DFT results

Calculations on gallium incorporated on the magnesium sublattice next to nitrogen incorporated on the oxygen sublattice (Ga_Mg–N_O) in cubic magnesium monoxide in Fm-3m (charge +1, spin 1/2, about C2v symmetry, nucleus: Mg with 5 O at 2.04 to 2.13 Å and 1 N at 2.17 Å, 2.17 Å from the atom with the most spin, mean of 4 alike) with HSE06 (remark: the isotropic part lacks core polarization) yield an isotropic ²⁵Mg hyperfine coupling a of -0.33 MHz and an axial ²⁵Mg hyperfine coupling b (A∥ = a + 2b) of -1.01 MHz.